Computed values

Calculations on the reaction [C4H12NSi]* + Mo(C6H6)2 → [C4H12NSi]Mo(C6H6)* + C6H6 at a full inhibitor layer of bis(dimethylamino)dimethylsilane (bound by SiMe2(NMe2)2 + H* → SiC4H12N* + C2H7N; 2.1 per nm²) on amorphous SiO2 with 4.1 OH per nm² (1.45 nm² cell) with HSE06-D3(BJ)//r2SCAN+rVV10 (remark: not checked against measurements; from a constrained structure, not a true saddle; one patch of a glass that a learned potential made; the slab has a lower form) yield an activation barrier from the adsorbed state of 1.99 eV. Calculations on the reaction Ge2H5* → GeH2* + GeH3* (decomposition of an adsorbed fragment; the group's GeH3 moves to a surface Ge atom that is three or more bonds from its site, and its Ge atom bonds to a surface Ge atom that is bonded to its site) at the two atoms of one dimer (Ge-Ge2H5 and Ge-H) on otherwise bare Si(001)-2×1 with a single-atomic-layer Ge termination (2.36 nm² surface cell) with r2SCAN+rVV10 (remark: this method missed its lab check on barriers; a lower path may exist; other bonds change too) yield a forward activation energy of 2.31 eV and a barrier for the back reaction out of an intermediate of 3.05 eV.